Calculated properties

We ran rev-vdW-DF2//r2SCAN+rVV10 on the reaction ZnEt2 → C4H9Zn* + H* (by C-H scission, on the surface's metal atoms; ZnEt2 = diethylzinc) on clean TiN(100) surface (cell footprint 1.16 nm²) (remark: r2SCAN+rVV10 missed its lab check on barriers) and found that its activation barrier (from the adsorbed state) is 1.77 eV and its transition-state energy (relative to the separated reactants) is 0.86 eV.